Compound	System	Theory	Remark	Stable charge state for E$_{F}$ from E$_{V}$ to E$_{C}$ in Si$_{0.75}$Ge$_{0.25}$ [e]
O vacancy with added 2 F near the interface of SiO2 on Si0.75Ge0.25(001) strained to Si	z = 1.8 Å into amorphous SiO$_{2}$, with z = 0 at interface 1	HISS	one site in one model; shallow levels aren't counted; its depth differs with its charge	0.00